First-principles data

We ran WC on a (100) slab of RhGeO₄ in Cmmm, #65 (t_film = 12.6 Å) (remark: doubtful: it includes the strain energy of another functional's geometry) and found that its surface energy is 0.97 J/m^2.